{"compound": "PbC2NH8I2Br", "space_group": "P1, no. 1", "method": "DD-RSH-CAM with spin-orbit coupling", "calculated excess of the smallest direct bandgap over the fundamental bandgap at the DD-RSH-CAM level [eV]": 0.00}
{"compound": "SnGeS2", "space_group": "P21/m, no. 11", "method": "r2SCAN+rVV10", "atomic volume [Å³/atom]": 27}